Simulation summary

At the PBE+D3 level, a (1 1 0) slab of rock-salt NaCl (10.0-Å-thick slab) (remark: doubtful: it includes the strain energy of another functional's geometry) shows a surface energy of 0.49 J/m2. In experiments on NaCl (Fm-3m), the surface energy is 0.3 J/m² (single crystal).
At the LDA level, an isolated sheet of ordered Hf0.5Ti0.5Se2 [C2/m, #12] (2 layers thick) shows a work function of 5.59 eV.
At the PBEsol level, PbCdSSe [R3m, #160] shows a lattice constant a of 4.067 Å, a lattice constant c of 19.89 Å, a density of 7.528 g/cm³, a mean distance to the nearest neighbour of 2.809 Å and a shortest distance between two atoms of 2.722 Å.
At the PBE level, the (001) surface of rock-salt ZrC [Fm-3m] (4.7 Å film) shows a density of states within about 0.2 eV of the Fermi level of 0.100 states/eV per atom.
According to PBEsol, a (110)-oriented slab of InSb (indium monoantimonide) (≈12 Å thick, Sb → P substitution at the outermost Sb sites) has a calculated band gap of 0.31 eV.
At the PBEsol level, the (010) surface of BaNCSCl [P21/m] (6.9 Å film) shows a calculated smallest direct gap of 3.838 eV.
At the PBE level, a Ni atom occupying a Pd lattice site (NiPd) (next to 12 Pd) in Pd2Pt [P-3m1, #164] (1-in-16 replacement) (remark: doubtful) shows a density of states within about 0.4 eV of the Fermi level of 1.558 states/eV per atom, a spin polarisation near the Fermi level of -12.57 %, a net spin moment of the cell of 3.506 μB and a largest spin moment on one atom of 0.991 μB.
At the LDA level, an isolated sheet of CrAsSe4 [P2/m, #10] (1-layer) (remark: doubtful: it includes the strain energy of another functional's geometry) shows a formation energy of -0.15 eV/atom.